- adlayer of MoCp on Mo(321), slab cell with a surface area of 1.67 nm²: RPBE//rev-vdW-DF2 (remark: not checked against measurements; at best metastable in rev-vdW-DF2) adsorbate formation energy averaged over the layer, 3.0 nm⁻², with chemical potentials set by Mo(s), CH4(g) and H2(g) 5.57 eV
- an adlayer of SiCl on Ru(0001), 1.02 nm² cell: rev-vdW-DF2 adlayer formation energy per adsorbate at 1.0 nm⁻², from SiH4(g), HCl(g) and H2(g) -2.64 eV, adlayer formation energy per adsorbate at 3.9 nm⁻², from SiH4(g), HCl(g) and H2(g) -2.72 eV, adlayer formation energy per adsorbate at 5.9 nm⁻², from SiH4(g), HCl(g) and H2(g) -2.71 eV, adlayer formation energy per adsorbate at 7.9 nm⁻², from SiH4(g), HCl(g) and H2(g) -2.70 eV, adlayer formation energy per adsorbate at 8.8 nm⁻², from SiH4(g), HCl(g) and H2(g) -2.57 eV, adlayer formation energy per adsorbate at 9.8 nm⁻², from SiH4(g), HCl(g) and H2(g) -2.45 eV
- overlayer of N atoms on the mixed Mo/Si termination of tetragonal MoSi2(110), slab cell with a surface area of 1.25 nm²: r2SCAN+rVV10//rev-vdW-DF2 (remark: not checked against measurements) integral formation energy per adsorbate at 0.8 nm⁻², referred to gaseous N2 -1.59 eV, integral formation energy per adsorbate at 2.4 nm⁻², referred to gaseous N2 -1.44 eV
- C49-TiSi2(021) slab (bulk axes a < c < b) with a layer of Ti adatoms on its Si-terminated surface, slab cell with a surface area of 1.36 nm²: rev-vdW-DF2 (remark: not checked against measurements) E_f per adsorbate at 0.7 nm⁻² (average, referenced to bulk Ti) -0.47 eV, E_f per adsorbate at 3.7 nm⁻² (average, referenced to bulk Ti) -0.28 eV, E_f per adsorbate at 18.4 nm⁻² (average, referenced to bulk Ti) -0.07 eV
- SiH adlayer on Si-terminated CoSi2(111), slab cell with a surface area of 1.12 nm²: r2SCAN+rVV10//rev-vdW-DF2 (remark: not checked against measurements) average formation energy per adsorbate at a coverage of 0.9 nm⁻², relative to gas-phase SiH4 and H2 -1.00 eV, average formation energy per adsorbate at a coverage of 2.7 nm⁻², relative to gas-phase SiH4 and H2 -1.03 eV, average formation energy per adsorbate at a coverage of 5.4 nm⁻², relative to gas-phase SiH4 and H2 -0.84 eV, average formation energy per adsorbate at a coverage of 8.1 nm⁻², relative to gas-phase SiH4 and H2 -0.86 eV, average formation energy per adsorbate at a coverage of 9.0 nm⁻², relative to gas-phase SiH4 and H2 -0.76 eV, average formation energy per adsorbate at a coverage of 9.9 nm⁻², relative to gas-phase SiH4 and H2 -0.66 eV